Computed values

DFT-PBEsol run on tetragonal AgO (P42/mmc) finished: room-temperature resistivity = 78 micro-ohm cm
DFT-PBEsol run on hexagonal Ti4GeC2Sb (P-6m2) finished: room-temperature resistivity = 20 micro-ohm cm
DFT-r2SCAN run on tetragonal RuHf2Zr (P4mm) finished: room-temperature resistivity = 39 micro-ohm cm
DFT-r2SCAN run on tetragonal Hf2CN (P4/nmm) finished: room-temperature resistivity = 13 micro-ohm cm
DFT-PBEsol run on cubic Ru2Si (Fm-3m) finished: room-temperature resistivity = 20 micro-ohm cm
DFT-PBEsol run on monoclinic TiW2HfSi4 (Pm) (remark: doubtful) finished: room-temperature resistivity = 58 micro-ohm cm
DFT-PBEsol run on Mo2AuC (R-3m) finished: room-temperature resistivity = 31 micro-ohm cm
DFT-r2SCAN run on HfPdGe (P-6m2) finished: room-temperature resistivity = 25 micro-ohm cm
DFT-PBEsol run on orthorhombic GaVHf (Imma) finished: room-temperature resistivity = 68 micro-ohm cm
DFT-r2SCAN run on hexagonal Ga5IrZr3 (P-62m) finished: room-temperature resistivity = 51 micro-ohm cm
DFT-r2SCAN run on Ta4VCN4 (P3m1) finished: room-temperature resistivity = 32 micro-ohm cm
DFT-PBEsol run on orthorhombic Zr2HfCN2 (Immm) finished: room-temperature resistivity = 12 micro-ohm cm
DFT-r2SCAN run on BaGa3Al (I4mm) finished: room-temperature resistivity = 23 micro-ohm cm
DFT-PBEsol run on tetragonal MoTi2Sb (P4/mmm) finished: room-temperature resistivity = 35 micro-ohm cm
DFT-r2SCAN run on Cu3Au-type PtCu3 finished: room-temperature resistivity = 3 micro-ohm cm [measured: resistivity 2.7 μΩ cm (298 K, ordered, phonon part only)]
DFT-r2SCAN run on monoclinic AlCuAg2 (P2/m) finished: room-temperature resistivity = 7 micro-ohm cm
DFT-r2SCAN run on AlIr2Sn2 (P-3m1) finished: room-temperature resistivity = 13 micro-ohm cm
DFT-PBEsol run on orthorhombic GaMoHf (Imma) finished: room-temperature resistivity = 29 micro-ohm cm
DFT-r2SCAN run on Zr2CAs (R3m) finished: room-temperature resistivity = 59 micro-ohm cm
DFT-PBEsol run on TiNbSiC (P-3m1) finished: room-temperature resistivity = 17 micro-ohm cm
DFT-r2SCAN run on tetragonal AgAu5Si (P4/mmm) finished: room-temperature resistivity = 9 micro-ohm cm
DFT-PBEsol run on TiRh4Zn2Ge (P4/mmm) finished: room-temperature resistivity = 13 micro-ohm cm
DFT-r2SCAN run on In2GaTe2Se (P-3m1) finished: room-temperature resistivity = 39 micro-ohm cm
DFT-PBEsol run on cubic Ta2Nb (Fd-3m) finished: room-temperature resistivity = 62 micro-ohm cm